InRhTeO$_6$ (space group P4$_2$nm), temperature: 300; DFT-r2SCAN; maximum directional lattice thermal conductivity at 300 K from the Boltzmann transport equation with r2SCAN 18.35 W/m-K; isotopically pure average lattice thermal conductivity at 300 K (r2SCAN, BTE) 15.96 W/m-K; four-phonon contribution to the total scattering rate of heat-carrying phonons at 300 K (BTE, r2SCAN) 8.8 %; phonon mean-free-path at a normalised accumulated thermal conductivity of 0.5 at 300 K (Peierls–Boltzmann equation, r²SCAN) 48.9 nm; lattice thermal conductivity along the a axis at 300 K from the Boltzmann transport equation with r2SCAN 14.43 W/m-K; BTE-calculated b-direction phonon thermal conductivity κ$_{ph}$ at 300 K in r2SCAN 14.43 W/m-K
PoO2 (space group P63/mmc); DFT-r2SCAN; formation energy from the elements -0.67 eV per atom; vs lab value: PoO2 (Fm-3m): formation enthalpy = -60 kcal/mol, or -0.867 eV/atom (298 K)